Calculated properties

ωB97M-V/C-PCM//B3LYP-D4 gives aqueous Si-O scission with H3PO4 as the etching species (Si(OSiH3)(OH)2-OSiH3 cluster for SiO2) (with 2 extra explicit water molecules and 1 M etchant, via an associative route) (remark: this method missed its lab check) a G(reactant complex) − G(separated reactants) at 25 °C of 17.4 kJ/mol, a free energy of the Si–O bond-forming transition state TS1 relative to the isolated reactants at 25 °C of 37.5 kJ/mol, a Gibbs free energy at 25 °C of adduct intermediate Int1 referenced to the infinitely separated reactants of 33.4 kJ/mol, a relative Gibbs energy of TS2 (hydrogen transfer, 25 °C, separated reactants as zero) of 69.9 kJ/mol, a Gibbs free energy of the second intermediate (adduct) relative to the separated reactants at 25 °C of 60.2 kJ/mol and a product-complex free energy at 25 °C, referenced to the free reactants of 21.4 kJ/mol.
r²SCAN gives Ge on Y's site next to interstitial O in cubic Y2O3 in Ia-3 (charge +1, on the Y site with 6 O at 2.25 to 2.33 Å) (remark: such values missed their lab check) an initial-state O 1s core-level binding energy shift relative to the pristine crystal for an atom 1.0 Å from the defect center of 3.40 eV, an initial-state O 1s core-level binding energy shift relative to the pristine crystal for an atom 2.0 Å from the defect center of 0.93 eV, an initial-state O 1s core-level binding energy shift relative to the pristine crystal for an atom 2.1 Å from the defect center of 2.69 eV, an initial-state ΔEB(O 1s), defective minus perfect crystal, for a single atom 2.2 Å from the defect centre (lower signed value of 2 site types there) of 0.93 eV, an initial-state chemical shift of the oxygen 1s binding energy, referenced to the perfect lattice, for the atom with the higher value of 2 distinct kinds lying 2.2 Å from the centre of the defect of 1.17 eV and an initial-state O 1s core-level binding energy shift relative to the pristine crystal for an atom 2.6 Å from the defect center of 1.20 eV.
r²SCAN predicts that a Zn atom (bonded to 4 O; 3.54 Å from the defect) at an O vacancy (charge 0; the missing O was bonded to 1 Ga and 3 Zn; nearest metals Zn at 1.7 Å, Zn at 1.8 Å, Zn at 1.9 Å, Ga at 3.0 Å and Zn at 3.2 Å) in amorphous Ga-Zn oxide (Ga:Zn = 1:2) (remark: not checked against measurements; a learned potential made the glass; includes a lasting rearrangement of the glass; with the core hole its sign may differ) has a Zn 1s binding energy shift without final-state effects, relative to the Zn average in the defect-free film of -0.13 eV and an initial-state zinc 1s core-electron binding energy minus that of the same atom without the defect of -0.15 eV.
r2SCAN+rVV10 gives layered hexagonal (held flat) BeO with Zn on 16.7% of the cation sites (stress-free, one quasi-random Be40Zn8O48 cell) (remark: the same calculation in HSE06 missed its lab check) a theoretical band gap (counting any defect levels) of 4.6 eV.
r2SCAN-D4//ωB97X-D3(BJ) predicts that the gas-phase ligand-exchange reaction W(CH3)6 + Si2H6 → WH(CH3)5 + CH3SiH2SiH3 (remark: not checked against measurements) has a heat of reaction ΔH at 298 K of -44.0 kJ/mol.
r2SCAN + harmonic transition-state theory gives F_i diffusion in cubic vanadium monocarbide in Fm-3m (resting configuration: F substitutes for C and expels it, in 1 bar HF + 1 bar H2, ideal dilute solution without compound formation) (remark: not checked against measurements; run without spin, though r2SCAN would give the crystal moments; the small cell strains the saddle, raising its energy; a lower path may have been missed) a common logarithm of the permeability coefficient in atoms per metre per second at 100 °C of -71.4, a common logarithm of the permeability coefficient in atoms per metre per second at 400 °C of -31.1 and a common logarithm of the permeability coefficient in atoms per metre per second at 800 °C of -12.3.
rev-vdW-DF2 predicts that an ordered monolayer of the alkene C8H7F9 (Si-H* + R-CH=CH2 → Si-CH2CH2R*, R = 1H,1H,2H,2H-perfluorohexyl) on Si(111):H (1 H per topmost Si) (coverage 2.61 molecules nm⁻², 1 per surface cell) (remark: this kind of calculation missed its lab check; such tilts were far too large) has a θ_tilt of the chains (vs surface normal) of 52 degrees.
RPBE on rescaled rev-vdW-DF2 geometries predicts that the hexagonal MoSi2(10-11) surface (Si-terminated) containing one Rh-on-Mo point defect at a depth of 2.4 Å (remark: the same calculation in rev-vdW-DF2 missed its lab check on pure metals) has an energy to replace one molybdenum atom with rhodium using the elemental solids as reservoirs of -0.27 eV and a seg. energy (ref. like site at depth 4.6 Å, negative favors this site) of -0.60 eV.
binary-encounter-Bethe (BEB) theory on Hartree-Fock orbitals with an ωB97M-V threshold gives gaseous V(NMe2)2 (name: bis(dimethylamido)vanadium) (remark: not checked against measurements) a total electron-impact ionization cross section Q_ion(8 eV) of 0.151 Å² and a total electron-impact ionization cross section Q_ion(10 eV) of 0.745 Å².
r2SCAN with semicore states gives an In atom (bonded to 6 O at 2.08 to 2.53 Å) in amorphous In-Zn mixed oxide with a molar In-to-Zn ratio of 5:1 (pristine structure from quench run 6) (remark: such values missed their lab check, which had only other elements; a learned potential made the glass) a C_Q(¹¹⁵In) of 359 MHz.
r²SCAN gives Ag incorporated on the Ga sublattice in CuAu-type As2GaIn (In and Ga in alternate (001) planes (the real alloy is mostly random), charge 0, atom: As with 1 Ga at 2.42 Å, 1 Ag at 2.56 Å and 2 In at 2.61 Å, 2.6 Å from the defect) (remark: the ground state's spin is unsure) a ground-state q_Bader(As) of -0.60 e and a Bader charge difference Δq of As (defective minus pristine crystal) of 0.09 e.
HSE06 gives a vacancy next to a substitutional Sn dopant in diamond (carbon) (lowest-energy configuration for each charge state) a V_rel (q = -2, EF = VBM) of 11.3 Å3, a relaxation volume for q = -2, EF at the CBM of 9.6 Å3, a linear strain dependence of the formation energy under in-plane biaxial tension on (001), defect charge -2, Fermi level pinned at the valence band edge of -586 meV/%, a dE_f/dε for uniaxial stress ∥ [110] (ε > 0 in tension, q = -2, EF = E_VBM, min. over orientations) of -448 meV/% and an upper limit over orientations of the formation energy vs. tensile strain slope, uniaxial stress along [110], charge -2, Fermi energy at the valence band edge of -132 meV/%.
harmonic transition-state theory on RPBE//rev-vdW-DF2 gives HCOOH* → COOH* + H* on EtCp-precovered Ir(111) (1.2 EtCp/nm²) (periodic surface cell of 1.61 square nanometres) a log10 of the reverse rate constant in s⁻¹ at 300 °C, per site at unit coverages of 1.8.
HSE06 on r2SCAN geometries gives an O atom (bonded to 2 In and 1 Ga; 2.72 Å from the defect) at an O vacancy with one H 2.8 Å away (charge -1; as H on metal; the missing O was bonded to 3 In and 1 Ga; the metals nearest to the vacant site are Ga at 1.4 Å, In at 2.0 Å, In at 2.5 Å, In at 3.6 Å and Ga at 3.9 Å) in amorphous InGaZnO_x (In/Ga/Zn molar ratio 3/1/1) (remark: such values missed their lab check; a learned potential made the glass; metals trap two of the electrons, and in HSE06 such forms are almost never as stable as charge +1) a ¹⁷O C_Q of 3.84 MHz.
optB88-vdW//rev-vdW-DF2 predicts that NiCl2* on H-precovered Ni-terminated δ-Ni2Si(100) (cell axes ordered b < a < c, 11.5 H per nm²) (periodic surface cell of 1.05 square nanometres) (remark: the same calculation in rev-vdW-DF2 missed its lab check on clean surfaces) has a chemisorption or physisorption energy (negative if bound) of -2.55 eV and a ΔΔE_ads vs. clean surface (positive = weaker binding) of 1.23 eV.
ωB97M-V/C-PCM//B3LYP-D4 predicts that the aqueous cleavage of the Ge-Ge bond of Ge(OH)3-GeH3 (a cluster model of germanium) by acid hydrolysis with H3O⁺ (3 further explicit waters, etchant at 1 mol/L, associative path) (remark: this method missed its lab check; in ωB97M-V/SMD it lies below a neighboring minimum, so is no barrier from that side; probably too high, as the hydronium must stay beside the bond) has a free energy of the third transition state (2 hydrogen transfers) relative to the isolated reactants at 25 °C of 202.4 kJ/mol.
r2SCAN+rVV10 predicts that a Ti monomer on Al(100) (remark: functionals disagree on its spin) has a minimum adatom–Al distance at the TS of the lowest-barrier hop of 2.54 Å, a Δz from the clean surface's topmost atom, at the saddle point of the hop with the lowest activation energy of 1.68 Å and a magnitude of the adatom's Hirshfeld magnetic moment (spin only) at the easiest hop's transition state of 2.04 μB.
rev-vdW-DF2//r2SCAN+rVV10 predicts that O3 on the bare (110) surface of rutile GeO2 (adsorbed as the whole molecule, 0.93 per square nanometre) (remark: depends on the slab's thickness) has an E_slab+ads − E_slab − E_ads,free of -0.67 eV.
transition-state theory with Eckart tunneling on PW6B95-D3(BJ)//ωB97X-D3(BJ) predicts that the gas-phase protolysis Rh(C2H4)2Cp + CH3C(O)OH → Rh(CH3C(O)O)(C2H4)2 + CpH (remark: the same calculation in ωB97M-V missed its lab check on rates; part of the path wasn't followed, so the barrier may be higher) has a log₁₀ of the second-order rate constant (cm³ molecule⁻¹ s⁻¹) in the infinite-pressure limit at 100 °C of -30.9, a log₁₀ of the second-order rate constant (cm³ molecule⁻¹ s⁻¹) in the infinite-pressure limit at 200 °C of -27.8, a log₁₀ of the second-order rate constant (cm³ molecule⁻¹ s⁻¹) in the infinite-pressure limit at 300 °C of -25.7 and a log₁₀ of the second-order rate constant (cm³ molecule⁻¹ s⁻¹) in the infinite-pressure limit at 400 °C of -24.1.
HISS + one-dimensional multiphonon theory with HSE06 coupling gives interstitial O in hexagonal La2O3 in P-3m1 (net spin 1 μB at charge +1 and 0 μB at charge 0) (remark: one charge is never the lowest (negative U); the carrier changes its orbital on the way; the host also self-traps holes; from an extrapolated curve; other routes probably dominate; such values missed their lab check badly, and real capture can be far faster) a σp (direct multiphonon, 300 K, q = 0) of 2.5e-18 cm².
DD-PBE0 on HSE06 geometries predicts that Hf on Al's site next to Zr on Al's site in wurtzite AlN in P63mc (charge +1, spin 1/2, about C1 symmetry, nucleus: Zr with 4 N at 2.04 to 2.10 Å, part of the defect and with the most spin) has a net spin within the atom's Voronoi cell of 0.317 electrons.
DD-PBE0 on HSE06 geometries gives Zr incorporated on the Si sublattice next to F incorporated on the O sublattice in quartz (silicon dioxide) in P3221 (charge state 0, total spin 1/2, approximate point group C1) (remark: this charge is never the stable one) a total net spin on fluorine atoms of 0.10 electrons, a total net spin on oxygen atoms of 0.22 electrons, a total net spin on silicon atoms of 0.18 electrons and a total net spin on zirconium atoms of 0.50 electrons.
r2SCAN+rVV10 gives a free-standing brookite TiO2(210) slab with 4 cation layers (4 adsorbed H2O per face per 73 Å² surface unit cell, indices based on a 9.2 × 5.4 × 5.1 Å unit cell) (remark: not checked against measurements; sensitive to the arrangement of H) an average bond length of OH bonded to 2 cations on the surface with the lower vacuum level of 2.07 Å, a mean net charge per OH from Bader analysis (bound to 2 cations, lower-vacuum-level face) of -0.64 e, a mean bond distance of H2O attached to 1 cation on the side with the lower vacuum level of 2.18 Å and a mean net charge per H2O from Bader analysis (bound to 1 cation, lower-vacuum-level face) of 0.04 e.
r2SCAN ΔSCF on r2SCAN+rVV10 geometries gives an O atom (in C10H14IrO4; bonded to C; accepting 2 H bonds from O) of the adsorbed product of the step O-H* + Ir(acac)3 → O-Ir(acac)2* + Hacac on hydroxylated α-Al2O3(0001), with 15.3 bridging OH per nm² (coverage 0.73 per nm²) (remark: its lab check passed, but had no case like this; the product may have lower forms) an O 1s BE shift from the substrate signal of 0.19 eV and an O 1s initial-state shift vs. the substrate line of 0.39 eV.